Within r²SCAN, PtNiGe (#129) is found to have a N(E) within ~0.4 eV of E$_{F}$ of 0.214 states/eV per atom.